DFT results

Formula, Space group, System, Method, Remark, Result
WAl12, "Im-3, no. 204", "Ge-on-W substitution (GeW), 1 out of 4", hybrid DFT (HSE06), -, average DOS within approximately ±0.4 eV of the Fermi level 0.259 states/eV per atom
TiCrAl6, "P4/mmm, no. 123", "neutral Cr monovacancy (VCr), 32-atom host supercell", vdW-DF, -, average DOS within approximately ±0.4 eV of the Fermi level 0.409 states/eV per atom; spin polarisation of the electronic states near the Fermi level -5.25 %; cell spin magnetic moment 4.079 μB; maximum spin magnetic moment on a single atom 2.227 μB
ordered In0.5Ga0.25Al0.25As, "Amm2, no. 38", -, DFT (r2SCAN), -, ΔE_f -0.45 eV per atom
Ga4Al3P2As5, "Cm, no. 8", "neutral As monovacancy (VAs) (site 5 of 5), 42-atom cell, μ_i = μ_i(pure element)", DFT (LDA), doubtful: it includes the strain energy of another functional's geometry, formation enthalpy 4.00 eV
TiMoSe4, "C2/m, no. 12", -, optB86b-vdW, -, calculated energy gap 0.00 eV
Ga8As7Sb, Pm, "neutral As-on-Ga antisite (site 4 of 8), 32-atom cell", evGW@r2SCAN, "doubtful: the step to a band edge, which was taken from another method's bands, may not hold here", calculated largest eigenvalue gap in the neighborhood of the Fermi level 0.740 eV; calculated gap between the highest occupied and lowest unoccupied levels 0.740 eV
CrCo4Ga3, P4/mmm, -, DFT (r2SCAN), "doubtful: the cells may be in different spin or electronic states, so their differences needn't come from the stated change", average DOS within approximately ±0.4 eV of the Fermi level 0.475 states/eV per atom; spin polarisation of the electronic states near the Fermi level 44.34 %; maximum spin magnetic moment on a single atom 1.794 μB
NiCu5Al4, "P3m1, no. 156", "Si-on-Al substitution (SiAl) (site 1 of 4), 25% Si substitution", WC, doubtful, cell spin magnetic moment 0.000 μB; maximum spin magnetic moment on a single atom 0.000 μB